DFT results

With r²SCAN + T-matrix and Boltzmann transport, we obtain for K<sub>Si</sub> in β-silicon nitride (BTE-RTA, T = 300 K, n<sub>def</sub> = 1 × 10^20 cm^-3, charge q = -3, K relaxed into a vacancy–K_i-like complex, phonon–electron scattering omitted) (remark: this method missed its lab check on dopants that give free carriers; the defect's scattering is probably a little low; this method makes the pure crystal's conductivity far too high; rough, as a distortion around the defect is nearly unstable) a phonon frequency (below which 50% of the heat is carried) of 2.8 THz and a phonon mean free path (below which 50% of the heat is carried) of 320 nm.
With r²SCAN + T-matrix and Boltzmann transport, we obtain for Ag on Ge's site in zinc-blende GeSi in F-43m (ordered model, charge -1, no free-carrier scattering, 1e20 defects/cm³, 300 K, relaxation-time approximation) (remark: this method missed its lab check on dopants that give free carriers; rough, as its electronic state depends on the k-points; the real, disordered material conducts heat much less well; sensitive to a small gap between the defect's levels) a phonon frequency (below which 50% of the heat is carried) of 1.4 THz and a phonon mean free path (below which 50% of the heat is carried) of 160 nm.
With PBEsol (partly with r²SCAN force constants) + T-matrix and Boltzmann transport, we obtain for H<sub>N</sub> in c-boron nitride (charge state 0, optimized geometry with off-center H, 1E20 defects/cc, 300 K, BTE-RTA) (remark: the same calculation in r2SCAN missed its lab check; from a small supercell, whose images affect the defect strongly; rough, as a distortion around the defect is nearly unstable) a phonon frequency (below which 50% of the heat is carried) of 6.4 THz and a phonon mean free path (below which 50% of the heat is carried) of 150 nm.
With r²SCAN + T-matrix and Boltzmann transport, we obtain for Cr<sub>i</sub> in diamond-cubic germanium (within the relaxation time approximation at 300 K, 1 × 10^20 defects per cm^3, each with charge +1 and 5 unpaired electrons, no scattering by free carriers) (remark: this method missed its lab check on dopants that give free carriers; leaves out scattering by the defect's spin or reorientation) a phonon frequency (below which 50% of the heat is carried) of 1.0 THz and a phonon mean free path (below which 50% of the heat is carried) of 800 nm.
Calculations on As<sub>O</sub> in indium gallium zinc oxide in R3m, rhombohedral (BTE-RTA, 300 K, ordered crystal model, O site in a 1 Ga/3 Zn coordination shell, defect charge q = -1, N<sub>def</sub> = 1×10^20 cm^-3, phonon-electron scattering omitted) with PBEsol (partly with r²SCAN force constants) + T-matrix and Boltzmann transport (remark: the same calculation in r2SCAN missed its lab check on dopants that give free carriers; the defect's scattering is probably a little low; the change in the bonds probably reaches beyond the atoms calculated; the real, disordered material conducts heat much less well) yield a phonon frequency (below which 50% of the heat is carried) of 1.2 THz and a phonon mean free path (below which 50% of the heat is carried) of 250 nm.
With HSE06 (partly with r²SCAN force constants) + T-matrix and Boltzmann transport, we obtain for Co on Zn's site in wurtzite ZnO in P63mc (neutral, 3 unpaired electrons, 1e20 defects/cm³, 300 K, relaxation-time approximation) (remark: the same calculation in r2SCAN missed its lab check; leaves out scattering by the defect's spin or reorientation; the change in the bonds probably reaches beyond the atoms calculated) a phonon frequency (below which 50% of the heat is carried) of 2.2 THz and a phonon mean free path (below which 50% of the heat is carried) of 170 nm.